Computed values

Within r2SCAN+rVV10, a gain peak (mostly the umbrella of CH3 bonded to three Ru) in the infrared difference spectrum (after less before, reacting groups only, field normal to the surface, 20 cm-1 line width) of the step AlMe2(OiPr) → AlMe(OiPr)* + Me* on bare Ru(0001) (1.0 nm² cell) (remark: not checked against measurements; the product may have lower forms) is found to have a gain in integrated IR intensity per cell, taken as that of one line of matching height of 14 km/mol.
Within r2SCAN+rVV10, a gain peak (mostly the Si-H stretch of SiH bonded to three Si) in the infrared difference spectrum (after less before, reacting groups only, field normal to the surface, 20 cm-1 line width) of the step Si-H* + Si(nPr)Cl3 → Si-Si(nPr)Cl2* + HCl on hydrogen-terminated silicon (100)-(2×1) with one hydrogen atom at each end of every dimer (1.2 nm² supercell) (remark: not checked against measurements; the product may have lower forms) is found to have a gain in integrated IR intensity per cell, taken as that of one line of matching height of 14 km/mol.
A gain peak (mostly the antisymmetric C-H stretch of CH3 bonded to N; the higher in wavenumber of 2 such) in the infrared difference spectrum (after less before, reacting groups only, field normal to the surface, 20 cm-1 line width) of the step Hf-O-H* + Hf(NMe2)4 → Hf-O-Hf(NMe2)3* + HNMe2 (earlier: HfCl4 binds at O-H and loses Cl as HCl, then H2O replaces the grafted group's Cl with OH, releasing HCl (three times)) on Q³ α-cristobalite SiO2(101) surface (4.9 SiOH nm⁻²) (1.6 nm² supercell) was studied in r2SCAN+rVV10 (remark: not checked against measurements; the product may have lower forms), where its gain in integrated IR intensity per cell, taken as that of one line of matching height equals 18 km/mol.
Within r2SCAN+rVV10, a gain peak (mostly the Si-H stretch of SiH bonded to three Mo) in the infrared difference spectrum (after less before, reacting groups only, field normal to the surface, 20 cm-1 line width) of the step SiH4 → SiH3* + H* on bare Mo(110) (1.1 nm² cell) (remark: not checked against measurements; the product may have lower forms) is found to have a gain in integrated IR intensity per cell, taken as that of one line of matching height of 35 km/mol.
A gain peak (mostly the wag of CH2 bonded to two C) in the infrared difference spectrum (after less before, reacting groups only, field normal to the surface, 20 cm-1 line width) of the step O-H* + Ru(EtCp)2 → O-Ru(EtCp)* + EtCpH on hydroxylated α-Al2O3(0001), with 15.3 bridging OH per nm² (1.4 nm² cell) was studied in r2SCAN+rVV10 (remark: not checked against measurements; the product may have lower forms), where its gain in integrated IR intensity per cell, taken as that of one line of matching height equals 3.5 km/mol.